Calculated properties

r2SCAN+rVV10 predicts that C24H34N2O2Si2 (P-1) has an electric field gradient V_zz at N of -9.40 ×10²¹ V/m², a η_Q(N) of 0.18, an absolute value of the nuclear quadrupole coupling constant of nitrogen of 4.65 MHz, a highest pure quadrupole resonance frequency of nitrogen of 3.70 MHz, an electric field gradient V_zz at Si of 5.92 ×10²¹ V/m² and a η_Q(Si) of 0.06.
r2SCAN meta-GGA gives Pd4Cu3Ga (I4/mmm) a bulk elastic modulus of 175 GPa.
r2SCAN meta-GGA gives Cs3MoReO8 (R3m, no. 160) a minimum rhenium–oxygen bond distance d_min of 1.72 angstrom, a minimum molybdenum–oxygen bond distance d_min of 1.77 angstrom and a minimum cesium–oxygen bond distance d_min of 3.00 angstrom.
r2SCAN+rVV10 gives Cs2BaPb2Se4 (C2/m, no. 12) an electric field gradient V_zz at Cs of -5.13 ×10²¹ V/m², a η_Q(Cs) of 0.50, an absolute value of the nuclear quadrupole coupling constant of cesium of 0.425 MHz, a highest pure quadrupole resonance frequency of cesium of 0.089 MHz, an electric field gradient V_zz at Ba of -5.35 ×10²¹ V/m² and a η_Q(Ba) of 0.13.